Simulation summary

[SevenNet-0 (machine-learned potential)] copper tin arsenide CuSnAs₂ (I4̄2d): volume = 25.0 Å³/atom
[r²SCAN] intermetallic ScPdCuSn (F4̄3m): density of states within about 0.2 eV of the Fermi level = 0.340 states/eV per atom, mean Fermi velocity = 5.668 10⁵ m/s, Drude plasma energy (mean over directions) = 4.280 eV, resistivity times mean free path, ρλ (mean over directions) = 16.14 10⁻¹⁶ Ω m²
[r²SCAN] In4NP2Sb (P3m1): lowest optical phonon at the zone centre (negative if imaginary) = 31.38 cm⁻¹
[PET-OMat-S (machine-learned potential)] Nb₄VCN₄ (P6̄m2): elastic constant C44 = 169.0 GPa, Poisson's ratio (Hill average) = 0.237, longitudinal speed of sound in a polycrystal = 8.586 km/s, transverse speed of sound in a polycrystal = 5.040 km/s, elastic Debye temperature = 753.1 K